Simulation summary

## C4H12Ag2N4O8Pt (space group P2_1/c, monoclinic)
rVV10 results
m_e*: 1.78 m_e

## scheelite strontium tungsten oxide, under biaxial strain of -1.2% in the (110) plane
LMBJ results
calculated bandgap: 5.63 eV

## GaCd2AgSe4 (space group Cm, monoclinic)
PET-OMAD-S (machine-learned potential) results
formation energy from the elements: -0.45 eV/atom

## Ti3Sr2BaO9 (space group P-3m1, trigonal), uniaxial strain ∥ [11-20]: +2.4%
DFT-PBEsol results
calculated lowest direct band-gap energy E_dir: 1.926 eV

## Mo4Ti3 (space group I4/mmm, tetragonal)
DFT (LDA) results
density of states within about 0.2 eV of the Fermi energy: 1.084 states/eV per atom

## AuGaCl4 (space group I-4)
GW (G₀W₀@r2SCAN) results
calculated bandgap: 4.19 eV

## BiTi2Nb2Sb (space group I4mm, tetragonal)
DFT-r2SCAN results
V/N: 20.7 Å^3/atom

## SiTe (space group Cmc21), +1.5% uniaxial strain along [001]
r2SCAN+rVV10 results
orientationally averaged effective hole mass (harmonic average): 0.390 m_e
energy difference ΔE with respect to the unstrained lattice: 1.933 meV/atom
axial stress under uniaxial loading (tensile positive): 1.430 GPa